Calculated properties

Calculations on Hf$_4$Y$_3$N$_8$ in C2/m with DFT-r2SCAN yield a net magnetic moment of 0.00 μB/atom.